First-principles data

With DD-PBE0 on HSE06 geometries, we obtain for V_Si–Al_Si in diamond cubic Si [Fd-3m] (charge 0, spin 1/2, about C2h symmetry, nucleus: Si with 4 Si at 2.36 to 2.39 Å, 4.0 Å from the atom with the most spin, mean of 2 alike) (remark: sensitive to the k-mesh; the isotropic part lacks core polarization) a ²⁹Si isotropic hf coupling (Axx + Ayy + Azz)/3 of -6.05 MHz and an A_dip(²⁹Si) (A∥ = A_iso + 2A_dip) of -1.78 MHz.